At the PBE+U level, CrRuSr4O8 in Cmmm, orthorhombic shows a formation energy of -2.70 eV atom⁻¹.
According to rev-vdW-DF2, NaMg2As2 in R-3m has a formation energy of -0.38 eV atom⁻¹.
At the LDA level, NbSnSr2O6 in P4/mmm, tetragonal shows a formation energy of -3.02 eV atom⁻¹.
According to PBE, LuMnGe in Pnma has a formation energy of -0.53 eV atom⁻¹.
At the PET-OMat-S (machine-learned potential) level, Ru6MoSi6 in P6/mmm shows a formation energy of -0.23 eV atom⁻¹.
According to r2SCAN, AlRuN in P4/nmm, tetragonal (remark: doubtful: it includes the strain energy of another functional's geometry) has a formation energy of 0.27 eV atom⁻¹.
According to PBEsol, InGaSb2 in P3m1 has a formation energy of -0.07 eV atom⁻¹.
At the LAK level, TiZrBa2O6 in P4/mmm, tetragonal (remark: doubtful: it includes the strain energy of another functional's geometry) shows a formation energy of -3.54 eV atom⁻¹.